Formula, Space group, System, Theory, Average distance from each atom to its closest neighbor [Å], Separation of the film's two opposite outermost atomic planes [Å], Minimum distance between any two atoms [Å]
Ti3Bi, I4/mcm, "(100) surface, 10.7 Å film", r²SCAN, 2.691, 9.200, 2.535